GaN (P63mc), wurtzite structure, in shear on (0001) along [1-100], other stresses relaxed by r2SCAN → Cauchy shear stress at 35.9% shear strain 20.9 GPa, Cauchy shear stress at 36.8% shear strain 19.5 GPa
AlN (P63mc), ordered alloy formed by replacing 1 out of every 8 Al atoms with In, wurtzite phase, neutral Al7InN8 cell with P3m1 symmetry, sheared on the (10-10) plane in the [-12-10] direction, all other stresses relaxed to zero by PBEsol → Cauchy shear stress at 1.4% shear strain 1.51 GPa, Cauchy shear stress at 3.5% shear strain 3.74 GPa, Cauchy shear stress at 7% shear strain 7.26 GPa, Cauchy shear stress at 10.5% shear strain 10.4 GPa, Cauchy shear stress at 14% shear strain 12.9 GPa, Cauchy shear stress at 17.5% shear strain 14.7 GPa
monoclinic Ga2O3 (C2/m), β-Ga2O3 structure, b < c < a, β = 104°, (100)[011] shear, other stress components relaxed by RPBE → Cauchy shear stress at 1.4% shear strain 1.06 GPa, Cauchy shear stress at 3.5% shear strain 2.66 GPa, Cauchy shear stress at 7% shear strain 5.29 GPa, Cauchy shear stress at 10.5% shear strain 7.86 GPa, Cauchy shear stress at 14% shear strain 10.3 GPa, Cauchy shear stress at 17.5% shear strain 12.4 GPa
MoSi2 (I4/mmm), C11b structure, in shear on (110) along [1-11], other stresses relaxed by RPBE → Cauchy shear stress at 21% shear strain 26.4 GPa, Cauchy shear stress at 24.5% shear strain 27.3 GPa, Cauchy shear stress at 28% shear strain 26.8 GPa, Cauchy shear stress at 31.5% shear strain 24.9 GPa